Computed values

Ba₂FeUO₆ (Fm3̄m)
functional: r2SCAN+U
highest NQR line (O): 0.435 MHz